AlN, interstitial H atom complexed with a B substitutional on Al, charge 0, spin 1/2, about Cs symmetry, nucleus: Al with 4 N at 1.88 to 1.92 Å and 1 B at 2.46 Å, 2.46 Å from the atom with the most spin, mean of 2 alike by DFT-HSE06 (remark: this charge is never the stable one; the isotropic part lacks core polarization) -> principal ²⁷Al hyperfine coupling of smallest magnitude 0.50 MHz, principal ²⁷Al hyperfine coupling of second-largest magnitude -13.8 MHz, largest-magnitude principal value of the ²⁷Al hyperfine tensor -14.2 MHz
4H-SiC, Sc substitutional on Si complexed with an Al substitutional on Si, 4H polytype, charge -1, spin 1/2, on the hexagonal site of Si and the quasi-cubic site of Si, about Cs symmetry, nucleus: Al with 4 C at 1.95 to 1.99 Å, part of the defect, 1.99 Å from the atom with the most spin by DFT-HSE06 (remark: the isotropic part lacks core polarization) -> principal ²⁷Al hyperfine coupling of smallest magnitude -20.6 MHz, principal ²⁷Al hyperfine coupling of second-largest magnitude -27.0 MHz, largest-magnitude principal value of the ²⁷Al hyperfine tensor -27.1 MHz